DFT results

EAM (force field) run on Au2Ag3 (C2/m) finished: volume = 16.8 Å³/atom
GFN1-xTB (tight binding) run on Zr3Se2 (I4/mmm) (remark: doubtful: it relaxed to a cell whose proportions differ from the given one's by over 8%) finished: volume = 24.3 Å³/atom
PET-OMAD-S (machine-learned potential) run on Ge2BO3Br (P321) finished: volume = 16.5 Å³/atom
DFT (PBEsol) run on MnMo3Co4 (I4/mmm) finished: volume = 12.0 Å³/atom
DFT (PBEsol) run on Sc2AlN3 (I4/mmm), +2% biaxial strain in the (001) plane finished: volume = 10.6 Å³/atom
HSE06 hybrid DFT run on Pt4Al3GaGe4 (P-43m) finished: volume = 17.4 Å³/atom
r2SCAN meta-GGA run on GaAl4N5 (Immm), at 3 GPa finished: volume = 8.4 Å³/atom
r2SCAN meta-GGA run on Co2NiGe2 (R3m), uniaxial [11-20] strain of +1.6% finished: volume = 11.8 Å³/atom
DFT (PBEsol) run on Al3NAs2 (I-4m2), +1.5% equibiaxial strain in (001) finished: volume = 17.9 Å³/atom
r2SCAN meta-GGA run on SrAuO2 (C2/m) finished: volume = 15.8 Å³/atom
HSE06 hybrid DFT run on Ag2CrInO4 (C2/m) (remark: not the ground state) finished: volume = 13.4 Å³/atom
PET-MAD-S 1.6 (machine-learned potential) run on CdSb2 (P-3m1) finished: volume = 28.0 Å³/atom